According to r²SCAN+rVV10, Sr2Au17 (space group R-3m, No. 166) has a magnetic moment per atom of 0.0 μ_B/atom.

At the r²SCAN level, SnGeSi2 (space group I-42d, No. 122) shows a magnetic moment per atom of 0.0 μ_B/atom.

At the r²SCAN level, Ti2TaTl (space group P4/mmm, No. 123) shows a magnetic moment per atom of 0.0 μ_B/atom.

According to HSE, KSbTeO6 (space group Imma) has a magnetic moment per atom of 0.0 μ_B/atom.

According to r²SCAN, Tl3AsSe3 (space group R3m) has a magnetic moment per atom of 0.0 μ_B/atom.

At the HSE level, pyrochlore thulium dititanate (remark: 4f moments left out) shows a magnetic moment per atom of 0.0 μ_B/atom.

At the r²SCAN+rVV10 level, Nb3Rh7 (space group C2/m) shows a magnetic moment per atom of 0.0 μ_B/atom.

According to r²SCAN, Ca2CoRu3B4 (space group C2, No. 5) has a magnetic moment per atom of 0.0 μ_B/atom.

According to optB86b-vdW, ilmenite-type magnesium titanium trioxide has a magnetic moment per atom of 0.0 μ_B/atom.

At the GGA-PBEsol level, Ti2VMo2 (space group R-3m) shows a magnetic moment per atom of 0.0 μ_B/atom.

According to r²SCAN+rVV10, Sr3Ge2Se7 (space group P21/c, No. 14) has a magnetic moment per atom of 0.0 μ_B/atom.

At the r²SCAN+rVV10 level, wurtzite GaP (space group P63mc) shows a magnetic moment per atom of 0.0 μ_B/atom.

At the r²SCAN+U+rVV10 level, CuMg3Cr8F48 (space group P-1) (remark: the magnetic order is undecided) shows a magnetic moment per atom of 0.1 μ_B/atom.

According to r²SCAN, Mn2Fe3Al4 (space group C2/m, No. 12) (remark: the magnetic order is undecided) has a magnetic moment per atom of 0.0 μ_B/atom.

According to r²SCAN, LaPdIn5 (space group P4/mmm, No. 123) has a magnetic moment per atom of 0.0 μ_B/atom.

According to r²SCAN, Bi2SbSe3 (space group P-3m1) has a magnetic moment per atom of 0.0 μ_B/atom.